CuPt-ordered GaInAs$_{2}$ (R3m), -1.5% biaxial strain parallel to (0001) by PBEsol0 => computed minimum direct energy gap 0.748 eV; vs experiment: unstrained Ga0.5In0.5As (alloy, F-43m): band gap 0.81 eV
EuAg3 (Fm-3m) by DFT (LDA) (remark: doubtful) => DOS near E$_{F}$ (about ±0.2 eV) 0.944 states/eV per atom, near-E$_{F}$ spin polarization 63.28 %